Relaxed structures from a DFT study of interstitial H near the interface of orthorhombic HfO2(100) on amorphous Al2O3

They can include metastable forms and reference structures, such as a clean host or a free molecule. Learned potentials proposed many of the starting structures, and made any amorphous part.

A periodic cell (Al108HHf100O362, net moment 1 μB), relaxed in HSE06:
571
Lattice="11.312 11.2991 0 -11.2096 11.2991 0 0 0 24.4026" pbc="T T T"
O -4.119 15.249 0.036
O 7.141 15.249 0.034
O 3.608 8.15 0.111
O -7.652 8.15 0.113
O -3.774 8.672 0.114
O 7.492 8.665 0.109
O -6.77 10.737 0.093
O 4.489 10.738 0.091
O -5.031 12.89 0.089
O 6.229 12.892 0.088
O 1.377 3.398 0.157
O -2.671 6.096 0.161
O 1.43 14.698 0.158
O -6.531 15.774 0.234
O 4.73 15.775 0.235
O -2.619 17.392 0.16
O -1.214 10.046 0.374
O 10.047 10.044 0.374
O -0.171 6.459 0.526
O -9.445 10.957 0.527
O 1.816 10.957 0.527
O -2.252 13.481 0.5
O 9.014 13.483 0.505
O -0.12 17.759 0.525
Hf -4.861 11.065 0.938
Hf 6.397 11.068 0.938
Hf -2.431 4.237 1.136
Hf 4.133 6.368 1.052
Hf -9.309 12.958 1.119
Hf 1.952 12.957 1.119
Hf -2.38 15.535 1.136
Hf 4.185 17.668 1.054
Hf -0.2 8.326 1.215
Hf -0.149 19.625 1.219
Hf 1.068 5.064 1.413
Hf 1.119 16.363 1.413
Hf -3.734 7.194 1.5
Hf -8.015 9.697 1.46
Hf 3.246 9.697 1.458
Hf -1.367 11.919 1.548
Hf 9.893 11.919 1.548
Hf -5.69 14.328 1.459
Hf 5.571 14.33 1.459
Hf -3.682 18.492 1.499
O -7.446 13.104 1.816
O 3.816 13.105 1.816
O -3.115 10.904 1.967
O 8.145 10.903 1.966
O -0.661 4.036 2.078
O 1.541 8.559 2.07
O -0.609 15.334 2.077
O 1.593 19.859 2.073
O -5.354 6.159 2.225
O 5.907 6.158 2.223
O -1.832 7.905 2.407
O -1.782 19.202 2.409
O 0.434 1.148 2.484
O 2.802 5.63 2.515
O -6.171 10.18 2.456
O 5.089 10.181 2.455
O 0.486 12.448 2.484
O -3.914 14.705 2.548
O 7.347 14.706 2.548
O 2.853 16.93 2.516
O -7.402 7.967 2.718
O 3.859 7.968 2.716
O -5.162 12.507 2.682
O 6.099 12.507 2.681
O 1.631 3.387 2.763
O -2.92 5.648 2.779
O -0.71 10.235 2.84
O 1.682 14.687 2.764
O -2.868 16.946 2.778
O -0.66 21.531 2.84
O 0.402 6.363 3.119
O -4.167 8.512 3.112
O 7.093 8.511 3.111
O -8.6 10.883 3.134
O 2.661 10.883 3.133
O 0.452 17.664 3.118
O -1.831 13.058 3.219
O 9.429 13.055 3.22
O -6.328 15.227 3.224
O 4.933 15.228 3.224
Hf -2.478 9.622 3.686
Hf 8.781 9.621 3.686
Hf -6.871 11.932 3.706
Hf 4.39 11.932 3.706
Hf -0.147 2.882 3.762
Hf -4.681 5.108 3.844
Hf 2.119 7.398 3.771
Hf -0.096 14.182 3.762
Hf -4.631 16.407 3.844
Hf 2.171 18.697 3.772
Hf 3.067 4.068 4.105
Hf -1.407 6.338 4.067
Hf -5.942 8.614 4.081
Hf 5.318 8.615 4.081
Hf -10.445 10.851 4.096
Hf 0.816 10.851 4.096
Hf -3.674 13.129 4.068
Hf 7.587 13.129 4.069
Hf 3.118 15.368 4.106
Hf -1.357 17.638 4.069
O 0.955 8.815 4.649
O -3.558 11.063 4.626
O 7.702 11.062 4.627
O -8.036 13.306 4.625
O 3.225 13.306 4.625
O -1.29 4.309 4.665
O -5.824 6.577 4.698
O 5.436 6.577 4.696
O -1.238 15.61 4.664
O 1.006 20.114 4.652
O 0.159 1.289 5.115
O 2.414 5.815 5.116
O -2.071 8.081 5.072
O -6.578 10.361 5.104
O 4.683 10.361 5.104
O 0.21 12.589 5.115
O 2.464 17.114 5.117
O -2.021 19.381 5.074
O -4.294 14.83 5.172
O 6.967 14.83 5.172
O -5.425 12.594 5.344
O 5.836 12.593 5.345
O 1.309 3.538 5.381
O -3.194 5.808 5.357
O -7.711 8.091 5.357
O 3.55 8.091 5.356
O -0.924 10.334 5.407
O 10.337 10.333 5.409
O 1.361 14.837 5.383
O -3.144 17.109 5.356
O -0.186 6.549 5.815
O -4.669 8.825 5.806
O 6.591 8.824 5.807
O -9.179 11.05 5.836
O 2.081 11.05 5.836
O -2.41 13.323 5.825
O 8.851 13.322 5.826
O -6.89 15.581 5.842
O 4.371 15.581 5.843
O -0.136 17.849 5.816
Hf -2.549 4.068 6.391
Hf 4.212 6.339 6.387
Hf -0.295 8.598 6.377
Hf -4.774 10.859 6.368
Hf 6.486 10.858 6.37
Hf -9.266 13.082 6.383
Hf 1.996 13.082 6.384
Hf -2.498 15.369 6.391
Hf 4.262 17.637 6.388
Hf -0.245 19.897 6.379
Hf 0.962 5.122 6.714
Hf -3.525 7.39 6.7
Hf -8.011 9.655 6.729
Hf 3.252 9.655 6.729
Hf -1.268 11.911 6.71
Hf 9.992 11.909 6.712
Hf -5.736 14.158 6.732
Hf 5.524 14.157 6.732
Hf 1.012 16.421 6.715
Hf -3.474 18.689 6.703
O -5.207 6.231 7.248
O 6.054 6.231 7.248
O -0.726 3.961 7.295
O 1.529 8.543 7.288
O -2.975 10.772 7.299
O 8.284 10.77 7.303
O -7.443 12.997 7.291
O 3.817 12.997 7.292
O -0.675 15.26 7.294
O 1.578 19.844 7.291
O 0.466 1.113 7.718
O 2.734 5.645 7.697
O -1.758 7.924 7.743
O 0.518 12.414 7.719
O -3.965 14.701 7.748
O 7.296 14.7 7.747
O 2.784 16.944 7.696
O -1.707 19.224 7.749
O -6.215 10.165 7.776
O 5.046 10.166 7.778
O 1.613 3.373 8.023
O -2.838 5.644 7.96
O -7.369 7.916 7.971
O 3.893 7.917 7.971
O -0.641 10.158 7.999
O -5.083 12.439 8.004
O 6.178 12.439 8.006
O 1.662 14.673 8.028
O -2.787 16.944 7.958
O -0.592 21.456 8.003
O 0.394 6.258 8.447
O -4.097 8.475 8.449
O 0.444 17.555 8.449
O 7.162 8.472 8.452
O -8.563 10.751 8.495
O 2.698 10.753 8.494
O -1.831 13.047 8.476
O 9.43 13.048 8.477
O -6.312 15.256 8.479
O 4.947 15.258 8.479
Hf -0.188 2.843 9.019
Hf -4.653 5.128 8.986
Hf 2.122 7.354 8.98
Hf -2.431 9.671 9.046
Hf -6.832 11.869 9.02
Hf 4.428 11.87 9.022
Hf -0.14 14.148 9.022
Hf -4.603 16.43 8.987
Hf 2.172 18.652 8.984
Hf 8.83 9.668 9.052
Hf 3.095 3.992 9.347
Hf -1.411 6.359 9.333
Hf -10.428 10.758 9.289
Hf 0.833 10.769 9.285
Hf -1.361 17.657 9.338
Hf -5.886 8.537 9.381
Hf 5.374 8.536 9.386
Hf -3.633 13.132 9.402
Hf 7.629 13.131 9.403
Hf 3.144 15.293 9.35
O -5.903 6.498 9.812
O 5.347 6.495 9.812
O 0.94 8.762 9.906
O -8.02 13.251 9.917
O 3.237 13.252 9.918
O 0.988 20.055 9.914
O -1.229 4.333 9.98
O -3.569 11.108 9.955
O 7.694 11.108 9.96
O -1.191 15.629 9.976
O 2.437 5.718 10.221
O 2.498 17.022 10.221
O 0.195 1.189 10.281
O 0.246 12.496 10.281
O -4.232 14.871 10.336
O 7.036 14.871 10.334
O -1.995 8.089 10.391
O -1.945 19.386 10.403
O -3.229 5.854 10.513
O -6.53 10.301 10.482
O 4.728 10.3 10.483
O -3.183 17.156 10.509
O -7.74 8.033 10.628
O 3.512 8.033 10.629
O -0.985 10.387 10.597
O 10.275 10.38 10.602
O 1.304 3.462 10.688
O -5.491 12.629 10.677
O 5.77 12.628 10.68
O 1.354 14.773 10.703
O 6.735 8.849 11
O -4.525 8.85 10.999
O -0.194 6.585 11.17
O -9.158 10.885 11.173
O 2.094 10.888 11.174
O -2.368 13.313 11.151
O 8.898 13.316 11.152
O -6.878 15.526 11.206
O 4.394 15.524 11.204
O -0.143 17.878 11.174
Hf -9.339 12.858 11.49
Hf 1.92 12.865 11.493
Hf -2.667 4.138 11.623
Hf 4.083 6.26 11.598
Hf -0.246 8.71 11.62
Hf -2.62 15.437 11.619
Hf 4.145 17.557 11.593
Hf -0.202 20.001 11.638
Hf -4.767 10.813 11.672
Hf 6.494 10.81 11.676
Hf 0.798 5.03 11.873
Hf -3.416 7.382 11.935
Hf 0.847 16.336 11.904
Hf -3.362 18.681 11.945
Hf -7.879 9.509 12.083
Hf 3.375 9.512 12.085
Hf -1.239 11.907 12.144
Hf 10.022 11.903 12.143
Hf -5.89 14.028 12.179
Hf 5.373 14.027 12.181
O -5.373 6.786 12.328
O 5.879 6.789 12.325
O -0.857 4.091 12.631
O -0.811 15.379 12.633
O 2.358 5.898 12.707
O -2.868 10.631 12.669
O 8.398 10.625 12.672
O -7.81 13.262 12.724
O 3.456 13.259 12.722
O 2.44 17.178 12.71
O 1.554 19.797 12.749
O 1.49 8.501 12.76
O 0.399 1.625 12.901
O 0.448 12.92 12.904
O -4.123 14.672 12.935
O 7.14 14.681 12.936
O -2.956 5.681 13.067
O -1.616 8.055 13.095
O -0.206 10.304 13.083
O -2.923 16.971 13.054
O -1.551 19.348 13.136
O -0.137 21.608 13.078
O -6.063 9.774 13.157
O 5.186 9.782 13.156
O -5.119 12.22 13.172
O 6.151 12.223 13.173
O -7.454 7.691 13.393
O 3.799 7.689 13.391
O -3.893 8.21 13.815
O 7.353 8.216 13.806
O -1.866 1.941 13.89
Al -0.335 2.955 13.918
O 1.363 3.856 13.873
Al -5.651 7.76 13.866
Al 5.599 7.762 13.864
O -8.4 10.41 13.868
O 2.849 10.409 13.869
O -1.814 13.236 13.896
Al -0.283 14.251 13.924
O 1.42 15.142 13.883
Al 2.1 7.137 14.013
Al -2.615 9.474 14.045
Al 2.158 18.431 13.998
Al 2.884 2.885 14.149
Al 8.642 9.464 14.053
O -6.803 15.076 14.101
O 4.461 15.066 14.11
Al 1.182 9.88 14.163
Al 2.941 14.169 14.155
Al 1.245 21.188 14.159
Al -3.316 14.013 14.334
Al 7.942 14.01 14.333
O 0.387 17.612 14.346
O 0.316 6.341 14.427
Al -3.6 5.722 14.707
Al -1.118 7.328 14.703
Al -3.554 17.026 14.696
O -5.35 6.056 14.776
O 5.904 6.06 14.777
Al -4.838 11.633 14.798
Al 6.418 11.633 14.801
Al -1.005 18.646 14.793
Al -7.059 9.912 14.969
Al 4.19 9.922 14.973
Al 4.458 5.141 15.173
O -3.506 10.518 15.23
O 7.738 10.513 15.232
Al 4.514 16.437 15.172
O 1.614 19.692 15.246
O 2.748 5.793 15.328
O 1.572 8.394 15.261
O 2.803 17.093 15.335
O -3.201 4.124 15.388
Al 0.97 4.94 15.371
O -1.265 9.019 15.37
O -3.147 15.429 15.384
Al 1.027 16.243 15.366
O -1.235 20.377 15.379
O -6.013 8.49 15.46
O 5.234 8.495 15.458
O -4.25 13.112 15.469
O 7.011 13.111 15.471
O -8.863 13.418 15.536
O 2.401 13.385 15.529
O -0.492 3.848 15.558
O 0.764 10.942 15.606
O -10.48 10.954 15.604
O -0.442 15.159 15.559
O -2.362 6.569 15.707
O -2.35 17.893 15.702
O -6.213 11.282 15.775
O 5.04 11.29 15.775
O -8.039 9.902 16.488
O 3.213 9.92 16.493
Al -9.543 12.209 16.482
Al 1.714 12.189 16.485
Al -1.924 3.985 16.624
Al -0.291 9.927 16.559
Al -1.875 15.283 16.623
Al -0.233 21.255 16.563
H -0.275 18.486 16.659
O 4.419 4.858 16.926
Al 2.201 8.613 16.917
Al -3.084 10.27 16.925
Al 8.184 10.267 16.92
O 4.485 16.161 16.927
Al 2.247 19.905 16.906
Al -5.165 8.113 16.963
Al 6.08 8.121 16.963
O -2.217 2.328 17.244
O 1.153 5.217 17.195
Al -3.916 13.287 17.16
Al 7.347 13.284 17.162
O -2.168 13.626 17.245
O 1.221 16.489 17.204
O -3.433 8.598 17.294
O 7.816 8.599 17.303
Al 2.905 5.643 17.447
O -4.635 6.435 17.405
O -1.486 10.865 17.421
O 9.777 10.874 17.434
Al 2.969 16.938 17.445
O -4.607 17.738 17.414
Al -6.931 10.954 17.458
Al 4.329 10.967 17.462
Al -2.734 6.859 17.636
Al -2.726 18.15 17.632
O 0.478 1.392 17.724
O 3.083 7.362 17.741
O -3.94 11.599 17.734
O 7.325 11.596 17.735
O 0.527 12.687 17.724
O 3.126 18.658 17.741
O 0.716 9.143 17.786
O -8.42 11.94 17.831
O 2.839 11.947 17.839
O 0.773 20.455 17.79
O -5.936 9.381 17.892
O 5.314 9.389 17.893
O -4.794 14.508 17.895
O 6.472 14.504 17.904
Al -5.309 16.139 17.893
Al 5.972 16.141 17.89
O -2.305 5.063 17.966
O -2.254 16.369 17.962
Al -1.184 1.215 18.169
O -0.977 7.139 18.233
Al -1.135 12.506 18.167
O -0.92 18.437 18.233
Al 0.207 5.836 18.569
Al 0.285 17.118 18.581
O -6.179 11.566 18.994
O 5.086 11.58 18.991
Al -9.568 12.388 19.147
Al 1.691 12.391 19.148
O 3.091 5.333 19.27
Al 0.042 8.318 19.282
O 3.141 16.635 19.273
Al 0.121 19.639 19.299
Al -4.341 11.4 19.448
Al 6.918 11.402 19.448
O 1.206 6.981 19.465
O 1.259 18.284 19.466
Al -6.286 9.214 19.58
Al 4.97 9.211 19.581
O -1.126 2.093 19.746
O 1.655 2.84 19.721
O -3.313 6.791 19.707
Al 3.042 7.227 19.732
O -1.076 13.396 19.742
O 1.706 14.144 19.722
O -5.385 16.236 19.656
O 5.876 16.238 19.652
O -3.257 18.089 19.699
Al 3.102 18.527 19.733
O -0.461 4.722 19.757
O -6.296 7.472 19.843
O 4.964 7.471 19.845
O -8.061 9.181 19.813
O 3.197 9.181 19.814
O -0.411 16.021 19.76
Al -2.265 5.13 19.94
Al -2.217 16.426 19.941
O -10.733 11.145 19.953
O 0.526 11.153 19.954
O -2.5 11.462 20.035
O 8.757 11.461 20.044
O -1.473 8.877 20.121
O -1.41 20.17 20.119
Al 3.027 3.877 20.219
Al 3.081 15.177 20.221
O -3.182 3.69 20.301
Al -4.985 6.453 20.326
Al 6.276 6.454 20.324
O -4.865 9.972 20.34
O 6.389 9.975 20.339
O -4.456 12.923 20.346
O -6.79 14.13 20.297
O 4.472 14.132 20.298
O -3.133 14.987 20.298
Al 0.065 3.186 20.388
Al -6.777 12.379 20.425
Al 4.481 12.381 20.426
O 6.807 12.925 20.351
Al 0.115 14.481 20.39
Al -4.975 14.674 20.444
Al 6.287 14.676 20.438
O -8.462 11.86 20.495
O 2.797 11.86 20.498
Al -1.054 10.56 20.646
Al 10.203 10.564 20.646
Al -2.664 13.26 20.621
Al 8.596 13.262 20.625
Al -9.209 10.219 20.733
Al 2.044 10.216 20.729
O 0.817 8.917 20.957
O 0.881 20.214 20.964
Al -2.394 7.677 21.128
Al -2.338 18.976 21.131
O -1.982 5.978 21.554
O -1.932 17.274 21.552
O 3.022 7.155 21.786
O 3.075 18.454 21.787
O 2.498 4.283 21.914
O 2.55 15.583 21.915
O -3.548 8.697 22.03
O 7.714 8.697 22.024
O -6.225 11.606 21.951
O 5.034 11.608 21.951
O 0.199 2.747 22.096
O -4.873 6.248 22.062
Al -4.955 10.263 22.09
Al 6.303 10.265 22.089
O 0.252 14.046 22.097
O -4.815 17.546 22.059
O -5.031 14.818 22.259
O 6.227 14.822 22.256
O 0.464 6.333 22.433
Al 0.274 8.089 22.393
O -8.493 10.075 22.407
O 2.765 10.073 22.404
O -0.999 10.544 22.397
O 10.264 10.54 22.396
O -2.522 13.363 22.39
O 8.737 13.363 22.395
O 0.516 17.631 22.432
Al 0.328 19.387 22.398
O -5.987 8.871 22.54
O 5.274 8.87 22.539
Al 2.123 5.886 22.632
Al 2.176 17.186 22.633
Al -7.685 8.528 22.79
Al 3.575 8.528 22.788
Al 1.773 2.975 22.892
O -1.434 7.969 22.885
Al 1.825 14.274 22.894
O -1.383 19.266 22.881
Al -4.698 7.763 23.101
Al 6.564 7.762 23.098
Al -7.575 11.449 23.099
Al 3.682 11.447 23.096
Al -1.243 5.991 23.282
Al 7.277 13.794 23.349
Al -1.191 17.288 23.283
Al -1.125 2.469 23.409
Al -2.447 9.559 23.389
Al 8.813 9.558 23.389
O -3.86 10.844 23.384
O 7.399 10.841 23.385
O -8.49 12.905 23.391
O 2.771 12.905 23.392
Al -3.978 13.791 23.354
Al -1.073 13.766 23.407
Al -5.186 16.273 23.388
Al 6.074 16.274 23.388
O -1.26 4.219 23.77
O 0.817 8.909 23.819
Al 0.263 10.651 23.794
O -1.208 15.516 23.769
O 0.869 20.207 23.823
Al 0.315 21.949 23.796
O -0.148 1.104 24.214
O -0.097 12.404 24.215
O -5.37 6.667 24.316
O 5.89 6.666 24.312
O 2.424 5.819 24.356
O 2.475 17.119 24.357
